According to PBEsol+U, CoCs3Br5 (I4/mcm, #140) (spin polarization neglected) has a calculated E_g of 0.00 eV.
According to DFT-PBE, PbHgLi2 (P63/mmc, #194) (remark: doubtful) has a D(E) averaged from about 0.2 eV below to about 0.2 eV above E_F of 0.167 states/eV per atom.